Relaxed structures from a DFT study of the gas-phase protolysis Pt(NH2)3F3 + NH3 → Pt(NH2)4F2 + HF

They can include metastable forms and fragments. Learned potentials proposed many of the starting structures.

A free molecule (2 F, 8 H, 4 N and 1 Pt atoms, singlet), relaxed in ωB97X-D3(BJ):
15
pbc="F F F"
Pt -0.027 -0.125 -0.111
F -0.029 0.961 -1.747
F -0.757 -1.786 -0.983
N -1.874 0.525 0.04
H -1.927 1.336 -0.575
H -2.443 -0.199 -0.399
N -0.009 -1.098 1.495
H -0.383 -2.041 1.543
H 0.366 -0.679 2.341
N 0.711 1.427 0.897
H 1.184 2.011 0.21
H -0.094 1.98 1.186
N 1.683 -0.712 -0.916
H 1.535 -1.585 -1.426
H 2.064 -0.015 -1.554

A free molecule (2 F, 8 H, 4 N and 1 Pt atoms, triplet), relaxed in ωB97X-D3(BJ):
15
pbc="F F F"
Pt 0.209 -0.191 0.163
F -0.488 -1.118 1.715
F 2.033 -0.826 0.648
N 0.849 0.856 -1.294
H 1.122 1.811 -1.072
H 0.904 0.572 -2.266
N -1.698 0.251 -0.256
H -1.803 1.264 -0.263
H -2.195 -0.061 0.577
N 0.48 1.452 1.221
H -0.319 1.56 1.841
H 1.268 1.229 1.828
N -0.042 -1.917 -0.858
H 0.641 -2.671 -0.792
H -0.959 -2.212 -1.193

The products' complex (3 F, 9 H, 4 N and 1 Pt atoms, singlet), relaxed in ωB97X-D3(BJ):
17
pbc="F F F"
Pt 0.141 0.221 -0.223
F -1.144 -2.82 1.087
F -0.436 -1.668 -0.874
F 0.482 0.863 -2.033
N -1.703 0.871 -0.49
H -2.29 0.046 -0.609
H -1.677 1.324 -1.403
N 0.673 1.983 0.503
H 1.257 2.404 -0.219
H -0.187 2.532 0.486
N 1.991 -0.509 -0.44
H 2.069 -1.524 -0.499
H 2.52 -0.072 -1.195
N -0.198 -0.314 1.578
H -0.892 -2.454 0.2
H -0.613 -1.227 1.806
H 0.008 0.343 2.326
